zinc-blende gallium arsenide (space group F-43m, no. 216), Ga_As-Ga_As complex, charge +1, spin 1/2, about Cs symmetry, nucleus: As with 4 Ga at 2.44 to 2.47 Å, 4.18 Å from the atom with the most spin, mean of 2 alike | DD-PBE0 on HSE06 geometries (remark: the ground state is unsure; the isotropic part lacks core polarization) | isotropic ⁷⁵As hyperfine coupling a: 17.7 MHz | axial ⁷⁵As hyperfine coupling b (A∥ = a + 2b): 18.7 MHz